{"compound": "NbTiSr2O6", "space_group": "P4/mmm", "method": "DFT (PBEsol)", "volume [Å³/atom]": 12}